Computed values

CoMnCr4Se8 [No. 216]
functional: MACE-MPA-0 (machine-learned potential)
remark: not the ground state
formation energy: -0.45 eV/atom

InB3P2Sb2 [C2]
functional: HSE06
formation energy: 0.17 eV/atom

MgZrRu4 [No. 216]
functional: AM05
formation energy: -0.09 eV/atom

LiZrRuSb [No. 216]
functional: PBEsol
formation energy: -0.65 eV/atom

GaAl3As2PSb [Cm]
functional: PET-OMat-S (machine-learned potential)
formation energy: -0.36 eV/atom

WSi5C6 [No. 156]
functional: vdW-DF-cx
remark: doubtful: it includes the strain energy of another functional's geometry
formation energy: -0.08 eV/atom

BaYPt2 [Amm2]
functional: r²SCAN
formation energy: -0.96 eV/atom

NaSrGaF6 [P312]
functional: HSE06
formation energy: -3.28 eV/atom

InSc [No. 123]
functional: r²SCAN
formation energy: -0.54 eV/atom

NaSnGaF6 [P3]
functional: HSE06
remark: doubtful: it includes the strain energy of another functional's geometry
formation energy: -2.59 eV/atom

TiNiAl [P63/mmc]
functional: PBEsol
formation energy: -0.52 eV/atom

Ag2B2Te2SSe [No. 5]
functional: PBEsol
formation energy: 0.01 eV/atom

KLi2AsBr6 [No. 148]
functional: r2SCAN+SOC
formation energy: -1.38 eV/atom

Ba3SrZnCd [No. 38]
functional: PBEsol
formation energy: -0.16 eV/atom

Ga2Al2P3Sb [No. 38]
functional: r²SCAN
formation energy: -0.47 eV/atom

ScInN2 [No. 8]
functional: LDA
remark: doubtful: it includes the strain energy of another functional's geometry
formation energy: -1.09 eV/atom

MgTaRh2 [No. 139]
functional: HSE06
remark: doubtful: it includes the strain energy of another functional's geometry
formation energy: -0.76 eV/atom

SiGe2P3 [No. 2]
functional: HSE06+D3(BJ)
formation energy: -0.04 eV/atom

ZrGeO4 [No. 141]
functional: optPBE-vdW
formation energy: -2.75 eV/atom

InGa2AlSb4 [No. 111]
functional: PET-MAD-S 1.6 (machine-learned potential)
formation energy: -0.23 eV/atom

Hg3Ga3Sb2AsTe3 [No. 8]
functional: r²SCAN
formation energy: -0.21 eV/atom

Na2ZnSiSe2S2 [C2]
functional: MACE-MPA-0 (machine-learned potential)
formation energy: -0.88 eV/atom

Sr2Al3GaS4Se4 [No. 6]
functional: r²SCAN
formation energy: -1.52 eV/atom

Sc4GaPS2 [No. 10]
functional: r2SCAN+SOC
formation energy: -1.65 eV/atom

LaHf2Cd3In6 [No. 12]
functional: r²SCAN
formation energy: -0.27 eV/atom

I2BrF [C2/m]
functional: HSE06+D3(BJ)
formation energy: -0.68 eV/atom

LaRhBiO6 [P312]
functional: HSE06
formation energy: -1.56 eV/atom

LaTaPO [No. 129]
functional: r²SCAN
formation energy: -2.16 eV/atom

TaZrC2 [No. 174]
functional: PBEsol
formation energy: -0.04 eV/atom

CaAuIn2 [Cmcm]
functional: MACE-MPA-0 (machine-learned potential)
formation energy: -0.53 eV/atom

Cs3Ag3P2 [R-3m]
functional: BLYP
remark: doubtful: it includes the strain energy of another functional's geometry
formation energy: -0.38 eV/atom

Ba2InPO6 [Fm-3m]
functional: OFR2
formation energy: -2.32 eV/atom